First-principles data

We ran r2SCAN+D4 on ZnSb$_{2}$O$_{3}$Cl$_{2}$ (Pnma) and found that its calculated monolayer E$_{g}$,dir − E$_{g}$ is 0.03 eV, its ionisation energy of a free-standing layer is 8.24 eV, its vacuum level offset ΔE$_{vac}$ between the two sides of an isolated layer is 0.00 eV, its calculated band gap increase from bulk to freestanding monolayer is -0.41 eV and its net sheet magnetisation of a free-standing layer is 0 μB per nm².